According to r2SCAN+rVV10, HoCu3S3 in R-3 (temperature: 300) has a lattice thermal conductivity along the most conductive direction at 300 K (BTE, r2SCAN) of 1.54 W/m·K, an average lattice thermal conductivity κ_L at 300 K without isotope scattering (Boltzmann transport equation, r2SCAN) of 1.48 W/m·K, a fractional four-phonon contribution to the inverse lifetime of heat-carrying phonons at 300 K from Boltzmann transport theory at the r2SCAN level of 28 % and a Λ_50 at 300 K (phonon BTE, r2SCAN) of 18.5 nm.